Computed values

1. GaAs (F-43m), N on As's site at the Ga core of the 30° Shockley partial, Burgers vector 1/6⟨112⟩, line along ⟨110⟩, glide plane (111), core structure: glide set, with its core atoms paired along the line, one defect per 16.0 Å of line: HSE06 on r²SCAN geometries (remark: the same calculation in r2SCAN missed its lab check in Si) dislocation binding energy of the defect with charge 0, positive if attractive 0.47 eV
2. polar orthorhombic (Pca21) ZrO2 with Sn on 6.25% of the cation sites, (001) film at 0% biaxial strain, one quasi-random Zr30Sn2O64 cell, uniform polarization reversal with the polar and spacer layers swapping roles: DFT (PBEsol) (remark: the same calculation in r2SCAN+rVV10 missed its lab check; real films switch at far lower fields) homogeneous-switching coercive field from the path's steepest slope, forward 9.6 MV/cm, backward intrinsic coercive field (maximum-slope estimate from the switching path) 9.6 MV/cm
3. aqueous conversion of [MoO2(C2HO4)(C2H2O4)(C2O4)]⁻ (distorted octahedral, singlet, ligand bound by 4 carboxyl O, protonated at carboxyl O ×3) to [MoO2(C2HO4)3]⁻ (octahedral, singlet, ligand bound by 4 carboxyl O, protonated at carboxyl O ×3), balanced by liquid water; ligand, in any protonation state: oxalate: r²SCAN-D4/SMD//B3LYP-D4 with no outer waters (remark: not checked against measurements) standard ΔG at 25 °C 7.6 kJ mol⁻¹
4. amorphous InGa3Zn2O8 capped with amorphous Al2O3, Sn on Ga's site with added H (charge 0; 1.1 Å into the amorphous InGa3Zn2O8 from the interface; nearest its centre are O at 1.1 Å, H at 1.9 Å and Sn at 1.9 Å) in a stack: PBEsol on HSE06 geometries (remark: atoms' shifts narrowly missed their lab check; one small model of the interface) defect-induced chemical shift of the oxygen 1s binding energy (initial state, one atom, higher-valued of 2 environments at 2.7 Å from the defect centre) 0.04 eV, initial-state Al 2p binding energy shift due to the defect, for a single atom 3.0 Å from the defect centre -0.03 eV, initial-state ΔBE(O 1s) due to the defect (avg. of 2 atoms, 3.2 Å from defect center) -0.10 eV, initial-state Al 2p binding energy shift due to the defect, for a single atom 3.2 Å from the defect centre -0.07 eV, initial-state O 1s core-electron binding energy shift (ΔCEBE) induced by the defect on one atom lying 3.4 Å from its centre, the lower in value of 2 classes at that radius -0.15 eV, defect-induced chemical shift of the oxygen 1s binding energy (initial state, one atom, higher-valued of 2 environments at 3.4 Å from the defect centre) 0.01 eV
5. InAl3P4 (P-43m), Ru on Al's site, an ordered alloy: HSE06 hybrid DFT q_max (stable charge states) 1 e
6. gas-phase protolysis Ti(CH3)(NH2)Cp2 + NH3 → Ti(NH2)2Cp2 + CH4: ωB97X-D3(BJ) r(Ti–C) of the reacting bond in the first reactant 2.17 angstrom, MBO of the reacting Ti–C bond in reactant 1 1.09, Hirshfeld stockholder charge of the first reactant's titanium atom 0.34 e, r(H-N) for the reacting bond of reactant 2 1.01 angstrom, H–N Mayer bond order in the second reactant (reacting bond) 1.00
7. reaction Pt(Cp)* → Pt(cyclo[CCHCHCHCH])* + H* on Pt(111): harmonic transition-state theory on r²SCAN+rVV10//rev-vdW-DF2 (remark: the same calculation in rev-vdW-DF2 missed its lab check on barriers; an adsorbate's ring lies on the surface, and has nearly left its metal; the barrier may be too low, as DFT didn't follow the whole path) log10 of the backward rate constant in site⁻¹ s⁻¹ at 300 °C and unit coverages 8.2
8. gallium(III) nitride, defect pair of Sc on the Ga site and Li on the Ga site (ScGa–LiGa), charge 0, spin 1, about Cs symmetry, nucleus: N with 3 Ga at 1.94 to 1.96 Å and 1 Li at 2.22 Å, with the most spin, mean of 2 alike: PBEsol on HSE06 geometries isotropic ¹⁴N hfcc 6.86 MHz, dipolar hyperfine coupling T of ¹⁴N (A∥ = A_iso + 2T) 10.6 MHz, ¹⁴N NQCC 1.48 MHz, ∫(ρ↑ − ρ↓) dV over the atom's Voronoi cell 0.481 electrons
9. rutile germania, N on the O site (NO), net spin 0 μB at charge +5 and 1 μB at charge +4, in a metastable form at charge +5: DD-r²SCAN (remark: it has rearranged away from the named sites; the same atoms are lower as another defect; an unsure charge correction; such values missed their lab check) reorganization energy in charge state +5, from the optimized geometry of charge state +4 1.63 eV, S (q = +5, from the q = +4 geometry) 35, 1D effective phonon energy ħΩ, charge +5, +5/+4 CCD 41 meV, reorganization energy in charge state +4, from the optimized geometry of charge state +5 1.75 eV, S (q = +4, from the q = +5 geometry) 37, 1D effective phonon energy ħΩ, charge +4, +5/+4 CCD 43 meV
10. substitutionally Mo-doped MgZnO2 (Pmc21, 12.5% of Zn sites, 2.6×10²¹ cm⁻³), ordered alloy, periodic array of neutral dopants, at the undoped r2SCAN lattice, site symmetry m, no spin-orbit coupling: r2SCAN meta-GGA (remark: not checked against measurements; the host is distorted throughout the cell; another form is close in energy, and other methods may prefer it; one dopant per cell can't show mixed charge states) free-carrier-to-dopant ratio n_free/N_dop (carriers in host bands) 0.00
11. low-cristobalite SiO2(101) covered with NH2 at an areal density of 4.9 nm⁻², Al atom (in C4H10AlO; bonded to O and C, and to 2 N of the surface) of the adsorbed product of the step N-H* + AlMe2(OiPr) → N-AlMe(OiPr)* + CH4, coverage 0.61 per nm²: r²SCAN ΔSCF on r²SCAN+rVV10 geometries (remark: not checked against measurements; one of several forms of this termination; the surface is metastable, as it has a lower form; the product may have lower forms) ΔEb(Al 2p3/2) relative to the Al site with bonds to O and 2 C in an isolated Me2Al(OiPr) molecule -1.85 eV, initial-state part of the Al 2p3/2 shift (relative to Al bonded to O and 2 C in gaseous AlMe2(OiPr)) -1.01 eV, screening contribution to the Al 2p3/2 CLS vs. Al bonded to O and 2 C in gas-phase Me2AlOiPr -0.84 eV
12. Si(OEt)4 adsorbed on fluorinated bixbyite Y2O3(111), with 3.1 bridging F per nm², coverage 0.52 per nm², intact: r²SCAN+rVV10 shortest O_ads–Y_surf bond distance 2.37 angstrom, shortest Si_ads–O_surf bond distance 1.68 angstrom, largest change in Si–O bond distance upon adsorption 0.176 angstrom
13. amorphous ternary oxide containing indium and zinc in a mole ratio of 1 to 1, O atom (of a hydroxyl; neighbours In at 2.08 Å (which has 5 O), In at 2.32 Å (6 O), In at 2.39 Å (6 O); H at 1.013 Å; 1.01 Å from the defect) at interstitial H (charge +1; as a hydroxyl; nearest metals Zn at 2.5 Å, In at 2.6 Å, In at 2.6 Å, In at 2.7 Å and In at 3.1 Å), 1 eV broadening, energy scale calibrated to ZnO's measured peak: LAK with a full core hole on r²SCAN geometries (remark: not checked against measurements; a learned potential made the glass; includes a lasting rearrangement of the glass) oxygen K-edge photoabsorption cross section at peak 1 of 3 0.86 Mb, σ_peak (O K-edge, 2nd of 3 peaks) 1.11 Mb, oxygen K-edge X-ray absorption cross section at peak 3 of 3 0.84 Mb
14. amorphous ternary oxide containing gallium and zinc in a mole ratio of 2 to 1, O atom (neighbours Ga at 1.84 Å (which has 3 O), Zn at 1.86 Å (3 O), Zn at 1.93 Å (4 O); 2.34 Å from the defect) at an O vacancy (charge 0; the missing O was bonded to 2 Ga and 1 Zn; nearest metals Ga at 1.5 Å, Ga at 1.6 Å, Zn at 2.4 Å, Zn at 3.1 Å and Ga at 3.2 Å): r²SCAN with half a core hole (remark: such values missed their lab check; a learned potential made the glass) change in oxygen K-edge X-ray absorption onset energy from that of the same atom without the defect -0.32 eV, defect-induced shift of the same atom's O K-edge absorption centroid -0.14 eV
15. amorphous Si2N2O surface bearing 1.7 NH2, 3.4 OH and 3.4 NH nm⁻², surface O atom (bonded to Si, and to Hf of the adsorbate; accepting an H bond from N; 0.3 Å below the adsorbate-free surface's top heavy atom) beside intact adsorbed HfI4, coverage 0.85 per nm²: r²SCAN+rVV10 (remark: one small patch, and a learned potential made the glass; the surface is metastable, as it has a lower form; a bond of the surface opens) d(O–Si) 1.61 angstrom, r(O_surf–Hf_ads) 2.03 angstrom, d(H···A) of the H-bond accepted from N 1.88 angstrom
16. short-circuited Rh(111)/Hf0.5Zr0.5O2(111)/Rh(111) capacitor with the film in the ferroelectric Pca2_1 phase, 6 cation planes thick, ordered alloy, fcc Rh strained to fit the film, abrupt single-domain model, polarization counted from cubic fluorite, with 1/2 F added for each outermost cation at its top interface: PBEsol with a finer k-mesh on r²SCAN+rVV10 geometries (remark: not checked against measurements) energy difference between polarization states (up minus down) -0.11 J/m^2